Computed values

When a defect pair of substitutional vanadium on the silicon site and a carbon vacancy defect in 4H-SiC [P63mc] (4H polytype, charge 0, spin 1/2, on the hexagonal site of C and the hexagonal site of Si, about Cs symmetry, nucleus: V with 3 C at 2.05 Å, part of the defect and with the most spin) is calculated with r²SCAN on HSE06 geometries (remark: not checked against measurements), the quadrupole coupling constant e²qQ/h for ⁵¹V is 3.21 MHz.